Within r²SCAN, AuIrTa (Imm2, #44) is found to have a N(E_F) with SOC of 0.46 per eV per atom.

Rh3MnLa2Sb4 (P-4m2, #115) was studied in r²SCAN, where its N(E_F) equals 0.43 per eV per atom.

Li2Mn2N3 (C2/m) was studied in r²SCAN, where its Mn–N nearest-neighbor distance equals 1.78 Å and its Li–N nearest-neighbor distance equals 2.15 Å.

BiSn3Ni12 (P4/mmm, #123) was studied in r²SCAN, where its N(E_F) with SOC equals 0.28 per eV per atom.

Au2Zn2In (P4/mbm) was studied in r²SCAN, where its 5d-projected local density of states at the Fermi level per eV per gold atom equals 0.066, its 3d-projected local density of states at the Fermi level per eV per zinc atom equals 0.005, its 5s-projected local density of states at the Fermi level per eV per indium atom equals 0.073 and its 5p-projected local density of states at the Fermi level per eV per indium atom equals 0.39.

YLaTe2 (R3m, #160) was studied in r2SCAN+rVV10, where its Y–Te nearest-neighbor distance equals 3.05 Å and its La–Te nearest-neighbor distance equals 3.16 Å.

Ir2RaO6 (P-31m, #162) was studied in r²SCAN, where its formation energy relative to the convex hull equals 0.0 meV/atom, its cohesive energy E_c equals 5.02 eV per atom, its density equals 8.33 g/cm^3 and its formation enthalpy with spin-orbit coupling equals -1.425 eV per atom.

Cr3SBr4Cl3 (P3m1, #156) was studied in HSE, where its computed energy band gap equals 2.74 eV.